[HSE06-D3(BJ)//r2SCAN+rVV10] α-AlF3 (11-20) surface, reaction Al(HCOO)3* → Al vacancy + Al(HCOO)3(g) at a top Al atom (originally bonded to 5 F), 1.39 nm² surface cell (remark: not checked against measurements; a state may be metastable): desorption energy of the etch product = 5.77 eV